Simulation summary

At the transition-state theory on r²SCAN+rVV10 level, tricarbonyl(cycloheptatriene)molybdenum adsorbed on a full inhibitor layer of bis(dimethylamino)dimethylsilane (bound by SiMe2(NMe2)2 → SiC6H17N2* + ½ H2; 2.0 per nm²) on bare Mo(110) (1.54 nm² cell) (remark: not checked against measurements; it binds more strongly between the inhibitors; with estimated vibrations) shows an Arrhenius activation energy of molecular desorption at 250 °C of 0.61 eV, a log10 of the prefactor of molecular desorption in s⁻¹ at 250 °C of 17.9, a log10[k_des,mol (s⁻¹)] at 150 °C of 10.7, a log10[k_des,mol (s⁻¹)] at 250 °C of 12.1 and a log10[k_des,mol (s⁻¹)] at 350 °C of 13.0.
According to transition-state theory on optB88-vdW//r²SCAN+rVV10, MoO2Cl2 adsorbed on a full inhibitor layer of butanoic acid (bound by nPrCOOH + NH2* → C4H7O2* + NH3; 4.3 per nm²), less one molecule per cell, on a-Si3N4 with 4.3 NH2/nm² and 4.3 NH/nm² (in-plane cell area 1.16 nm²) (remark: not checked against measurements; one patch of a glass that a learned potential made; the slab has a lower form; with estimated vibrations) has an Arrhenius activation energy of molecular desorption at 400 °C of 0.89 eV, a log10[k_des,mol (s⁻¹)] at 250 °C of 9.2, a log10[k_des,mol (s⁻¹)] at 400 °C of 11.2 and a log10[k_des,mol (s⁻¹)] at 550 °C of 12.4.
According to transition-state theory on ωB97M-V//r²SCAN+rVV10, dimethylbis(methylcyclopentadienyl)hafnium adsorbed on amorphous Al2O3 with 7.2 OH per nm² (2.22 nm² cell) (remark: not checked against measurements; includes a surface proton's move; one patch of a glass that a learned potential made; the slab has a lower form) has an Arrhenius activation energy of molecular desorption at 250 °C of 1.00 eV, a log10[k_des,mol (s⁻¹)] at 150 °C of 6.0, a log10[k_des,mol (s⁻¹)] at 250 °C of 8.3, a log10[k_des,mol (s⁻¹)] at 350 °C of 9.8 and a log10[k_des,mol (s⁻¹)] at 450 °C of 10.9.
At the transition-state theory on ωB97M-V//r²SCAN+rVV10 level, tetrakis(dimethylamido)hafnium adsorbed on a full inhibitor layer of benzotriazole (bound by benzotriazole + OH* → C6H4N3* + H2O; 2.1 per nm²) on amorphous SiO2 surface with an OH density of 4.1 nm⁻² (in-plane cell area 1.45 nm²) (remark: not checked against measurements; one patch of a glass that a learned potential made; the slab has a lower form; with estimated vibrations) shows an Arrhenius activation energy of molecular desorption at 250 °C of 0.89 eV, a log10[k_des,mol (s⁻¹)] at 150 °C of 8.4, a log10[k_des,mol (s⁻¹)] at 250 °C of 10.5 and a log10[k_des,mol (s⁻¹)] at 350 °C of 11.9.